Computed values

A (0001) thin film of IrMn3 (~8 Å thick) was studied in DFT (LDA), where its density of states within about 0.2 eV of the Fermi level equals 1.133 states/eV per atom.

Within DFT-r2SCAN, HfTiCN(11-20) surface in R3m (9.5 Å slab) is found to have a density of states within about 0.2 eV of the Fermi level of 0.377 states/eV per atom.

Within DFT-PBEsol, AgAu2Pt3(010) surface in Amm2 (6.9 Å slab) is found to have a density of states within about 0.2 eV of the Fermi level of 0.701 states/eV per atom.

Within PBE+D3(BJ), a free-standing 2D crystal of CuSnO2 in P4mm (N = 2 layers) (remark: doubtful) is found to have a density of states within about 0.2 eV of the Fermi level of 0.307 states/eV per atom.